| Formula | Space group | Case | Method | Remark | Surface energy γ [J/m2] | experimental value |
|---|---|---|---|---|---|---|
| hcp Ni | P6<sub>3</sub>/mmc | (10-10) surface, 4.3 Å film | PET-OMat-S (machine-learned potential) | - | 2.05 | Ni (Fm-3m): mean surface energy 1.82 J/m² |
| monoclinic GaAlO<sub>3</sub> | C2/m | (110) surface, 8.7 Å film | PET-OMAD-S (machine-learned potential) | - | 1.63 | - |
| trigonal LiNbO<sub>3</sub> | - | (11-20) surface, 5.1 Å film | DFT (PBE) | doubtful: it includes the strain energy of another functional's geometry | 0.73 | - |
| YNiSi3 | Cmmm | (100) surface, 5.8 Å film | PET-OMat-S (machine-learned potential) | - | 1.50 | - |
| ZrTiSi2 | Pmn21 | (100) surface, 5.6 Å film | PET-OMAD-S (machine-learned potential) | - | 2.02 | - |
| orthorhombic InGaAlP<sub>3</sub> | Imm2 | (010) surface, 8.0 Å film | DFT (PBEsol) | doubtful: it includes the strain energy of another functional's geometry | 0.82 | - |
| M'-type YTaO<sub>4</sub> | - | (010) surface, 10.8 Å film | MACE-MPA-0+D3(BJ) (machine-learned potential) | - | 0.92 | - |
| Ta2WSi6 | C222 | (001) surface, 13.0 Å film | PET-OMat-S (machine-learned potential) | - | 1.91 | - |